Computed values

According to r2SCAN, an O atom (bonded to 2 In and 1 Ga; 3.32 Å from the defect) at an O vacancy (charge 0; the missing O was bonded to 1 In and 2 Zn; nearest metals Zn at 1.7 Å, Zn at 1.8 Å, In at 1.8 Å, In at 3.2 Å and Ga at 3.5 Å) in amorphous 3:1:2 indium-gallium-zinc oxide (remark: not checked against measurements; a learned potential made the glass; with the core hole its sign may differ) has an initial-state O 1s binding energy relative to the average for oxygen in the defect-free film of 0.09 eV and an initial-state O 1s core-level binding energy shift relative to the same atom in the defect-free structure of -0.02 eV.